Simulation summary

optB88-vdW predicts that Co-site Fe (FeCo) in tetragonal Co2CaBP in I4mm (1/10 substitution) (remark: doubtful: it includes the strain energy of another functional's geometry) has a substitution energy E_sub of 0.12 eV.
DFT (PBEsol) predicts that Al-site Si (SiAl) in orthorhombic AlGaB2As4 in Amm2 (1/4 substitution) has a substitution energy E_sub of 1.14 eV.
DFT-LDA gives Te-site P (PTe) (site 3 of 3) in trigonal Zr5Te6 in P-3m1 (1/18 substitution) (remark: doubtful: it includes the strain energy of another functional's geometry) a substitution energy E_sub of -0.07 eV.
HSE06 hybrid DFT predicts that Zr-site Nb (NbZr) (4-fold site) in tetragonal AlNi4Zr5 in P4/m (1/15 substitution) has a substitution energy E_sub of 0.70 eV.
r2SCAN meta-GGA gives Ga substituting for In in La2Pt2In in P4/mbm (1 in 6) a substitution energy E_sub of 0.39 eV.
optB88-vdW predicts that Au substituting for Cu in ZrCuSi2 in P4/nmm (1 in 8) (remark: doubtful: it includes the strain energy of another functional's geometry) has a substitution energy E_sub of 0.31 eV.
DFT-LDA predicts that Bi-site Pb (PbBi) in monoclinic In3BiSe6 in P2_1/m (1/4 substitution) (remark: doubtful: it includes the strain energy of another functional's geometry) has a substitution energy E_sub of 0.29 eV.
MACE-MPA-0 (machine-learned potential) gives N-site Se (SeN) (site 2 of 3) in rhombohedral Zr4Hf3N7 in R3 (1/14 substitution) a substitution energy E_sub of 3.78 eV.
SOGGA predicts that Cu-site Bi (BiCu) in CuAu-type InCuS2 (1/8 substitution) (remark: doubtful: it includes the strain energy of another functional's geometry) has a substitution energy E_sub of 2.19 eV.
r2SCAN meta-GGA gives Gd-site Eu (EuGd) in fergusonite NbGdO4 (1/4 substitution) (remark: doubtful: it includes the strain energy of another functional's geometry) a substitution energy E_sub of 1.43 eV.
SevenNet-0 (machine-learned potential) predicts that In substituting for Pd (11-fold site) in Pd2Ge in P31m (1 in 18) (remark: doubtful: it relaxed to a cell whose proportions differ from the given one's by over 8%) has a substitution energy E_sub of 0.53 eV.
r2SCAN meta-GGA predicts that Se-site S (SSe) (site 2 of 3) in monoclinic Na2GeSe3 in P2_1/c (1/12 substitution) has a substitution energy E_sub of -0.16 eV.
optB88-vdW predicts that Ca substituting for Pd in L12 Pd3Sn in Pm-3m (1 in 24) (remark: doubtful: it includes the strain energy of another functional's geometry) has a substitution energy E_sub of -0.53 eV.
r2SCAN meta-GGA predicts that I substituting for S in NbS in P-3m1 (1 in 18) has a substitution energy E_sub of 3.60 eV.
HSE06 hybrid DFT gives Ga-site In (InGa) (site 1 of 4) in monoclinic AlGa2NP2 in Cm (1/12 substitution) (remark: doubtful: it includes the strain energy of another functional's geometry) a substitution energy E_sub of 0.32 eV.
HSE06 hybrid DFT predicts that Cu-site Ag (AgCu) in orthorhombic CuMgO2 in Cmme (1/8 substitution) (remark: doubtful: the cells may differ in a second way, such as a distortion that only some of them made, so their differences needn't come from the stated change) has a substitution energy E_sub of 1.35 eV.
SOGGA gives substitutional In (InTe) in cubic Te in Pm-3m (1/64 substitution) (remark: doubtful) a substitution energy E_sub of -0.47 eV.
r2SCAN+rVV10 gives Al-site Si (SiAl) (site 1 of 3) in trigonal Al5Ag in P-3m1 (1/20 substitution) a substitution energy E_sub of 0.58 eV.
r2SCAN meta-GGA gives Ni-site Co (CoNi) (site 2 of 2) in tetragonal Al5Ni4Ti in P4/mmm (1/16 substitution) a substitution energy E_sub of 0.44 eV.
HSE06 hybrid DFT predicts that Sn-site Hf (HfSn) in chalcopyrite SnZnAs2 in I-42d (1/8 substitution) (remark: doubtful: it includes the strain energy of another functional's geometry) has a substitution energy E_sub of -0.48 eV.
DFT-LDA gives B-site P (PB) in tetragonal Mn2B in I4/mcm (1/8 substitution) (remark: doubtful: it includes the strain energy of another functional's geometry) a substitution energy E_sub of 0.51 eV.
PET-OMAD-S (machine-learned potential) predicts that Ge-site Zn (Zn_Ge) in cubic IrV6Ge in Pm-3 (1/4 substitution) has a substitution energy E_sub of 1.56 eV.
rVV10 gives Se-site Sb (SbSe) in plumboselite (Pb3SeO5) (1/4 substitution) a substitution energy E_sub of 0.17 eV.
r2SCAN meta-GGA predicts that Mg-site Na (NaMg) in alpha-Mg3N2 (1/24 substitution) has a substitution energy E_sub of 3.36 eV.